Calculations on a 5-atom Co cluster on CH3-terminated Si(111), with one CH3 per top-layer Si atom (lowest heaped or upright form) with r²SCAN+rVV10 (remark: may include a change of the surface itself; an atom lies within the surface; the lowest form lies wholly beneath the top layer) yield a shortest bond length to surface Si of 2.23 Å, a total Hirshfeld spin moment of the cluster of 4.1 Bohr magnetons and a binding energy of the cluster to the surface, relative to the free cluster in the same frozen geometry (positive if bound) of 13.91 eV.